DFT results

Ta3Mo (P21/m), (001) surface, 11.0 Å film by r2SCAN meta-GGA -> surface energy 2.96 J/m2
BaZn2Sb2 (Pnma), (010) surface, 6.7 Å film by r2SCAN meta-GGA -> mean distance to the nearest neighbour 2.797 Å, distance between the film's outermost nuclei 4.898 Å, shortest distance between two atoms 2.607 Å
CdInSbSe, thin film exposing the (11-20) face, film thickness ~9 Å, plane indexed on the ordered lattice, P replacing the outermost Sb atoms by HSE06 hybrid DFT -> electron affinity 4.01 eV
In4AlAs5 (I-4, tetragonal) by MACE-MPA-0+D3(BJ) (machine-learned potential) (remark: without LO-TO splitting) -> top optical phonon 342 cm-1
Al6Ge5 (R-3c, rhombohedral), substitutional Cr on the Al site, 1 of 24 replaced by r2SCAN meta-GGA -> substitution energy 1.00 eV
CaPd2Au4 (I4/mmm, tetragonal), (101) surface, 8.4 Å thick by rev-vdW-DF2 -> work function 5.23 eV
SrRhAuGa2 (Cmme, orthorhombic) by DFT (PBEsol) -> density of states within about 0.4 eV of the Fermi level 0.398 states/eV per atom
Hg3Zn2Te5 (Imm2, orthorhombic), (100) surface, 4.5 Å thick by PET-OMAD-S (machine-learned potential) -> surface energy 0.18 J/m2
Ni3In4 (C2/m) by BLYP -> density of states within about 0.2 eV of the Fermi level 0.525 states/eV per atom
AgInTe2 (I-42d), Mo substituting for Ag, 25% Mo by vdW-DF-cx (remark: doubtful: the moment doesn't fit the electron count, so bands are partly filled on this k-mesh) -> net spin moment of the cell 0.564 μB, largest spin moment on one atom 0.407 μB
MgIrPtZn (F-43m, cubic) by HSE06 hybrid DFT -> density of states within about 0.4 eV of the Fermi level 0.233 states/eV per atom
FeB-type titanium monosilicide (Pnma, orthorhombic) by r2SCAN meta-GGA -> volume 14.7 Å³/atom
Fe6Al3InSi6 (P1, triclinic) by r2SCAN meta-GGA -> energy of mixing from Fe3Al2Si3 and Fe3In2Si3 in the P-1 structure -3.167 meV/atom
Ba5Ag (P4/mmm, tetragonal), (110) surface, 5.9 Å thick by r2SCAN meta-GGA -> surface energy 0.32 J/m2
HfNb6Mo2 (C2/m, monoclinic), (100) surface, 9.8 Å thick by r2SCAN+SOC -> work function 3.81 eV
orthorhombic ZnSiN2 (Pna21), In substituting for Si, 1 in 8 by r2SCAN+rVV10 -> substitution energy 6.02 eV
τ-manganese aluminum, substitutional Cd on the Al site, 1 of 16 replaced by WC -> density of states within about 0.4 eV of the Fermi level 0.624 states/eV per atom, spin polarisation near the Fermi level -35.43 %, largest spin moment on one atom 2.565 μB
Ag4Br3I (I-42m), neutral Br vacancy (site 2 of 2), 32-atom cell by r2SCANh (remark: doubtful) -> net spin moment of the cell 0.998 μB
GaAl3PSb3 (R3m, rhombohedral), (11-20) surface, 8.5 Å thick by DFT (PBEsol) -> electron affinity 4.21 eV
Ni2CuAl3 (P21/m), neutral Cu-on-Ni antisite (site 2 of 2), 24-atom cell by HISS -> density of states within about 0.4 eV of the Fermi level 0.196 states/eV per atom
AuAlS2 (C2/c, monoclinic), (001) surface, 5.8 Å thick by HSE06 hybrid DFT -> mean distance to the nearest neighbour 2.289 Å, distance between the film's outermost nuclei 4.333 Å, shortest distance between two atoms 2.274 Å
CaPdCuZn (R3m, rhombohedral), (11-20) surface, 8.5 Å thick by DFT (PBEsol) -> surface energy 1.15 J/m2
Ca2Pd3Ag (R-3m, rhombohedral), neutral vacancy on the Ag sublattice, 24-atom supercell, elemental reference states by PET-OMat-S (machine-learned potential) -> defect formation energy 1.37 eV
Sc3AgIn2 (P4/mmm) by DFT (PBEsol) -> lowest optical phonon at the zone centre (negative if imaginary) 77.65 cm⁻¹